Simulation summary

Formula	Symmetry	Functional	Heat of formation [eV/atom]
trigonal Ca2Au6Ga	P-3m1, trigonal	r2SCAN meta-GGA	-0.59
Sc3Ir2Cu	Cmmm	r2SCAN meta-GGA	-0.85
La3Y3Au4	Amm2	r2SCAN meta-GGA	-0.73
orthorhombic Tb3Ir3Ga8	Immm, orthorhombic	r2SCAN meta-GGA	-0.75
monoclinic Cu2AlSe3	Cc, monoclinic	r2SCAN meta-GGA	-0.57
monoclinic Ba3CeTh2N6	C2/m, monoclinic	r2SCAN meta-GGA	-1.34
triclinic CaV2O4	P1, triclinic	r2SCAN+U	-2.70
triclinic NaPu4O12	P-1, triclinic	r2SCAN+U	-2.59
C6H18Cl2N6Pt	P21/c	r2SCAN+rVV10	-0.26
monoclinic TlSmP2Se6	P21, monoclinic	r2SCAN+rVV10	-0.78
tetragonal Ca3In12Ga	P4/mmm, tetragonal	r2SCAN meta-GGA	-0.29
monoclinic Na2AgIrF8	P2/m, monoclinic	r2SCAN meta-GGA	-2.08
Ca2GaSn	P21/m	r2SCAN meta-GGA	-0.68
triclinic CaAgCu2Cl6	P-1, triclinic	r2SCAN+U	-1.28
rhombohedral Li2HoIO6	R-3, rhombohedral	r2SCAN meta-GGA	-1.93
monoclinic PdCuZn4	C2/m, monoclinic	r2SCAN meta-GGA	-0.24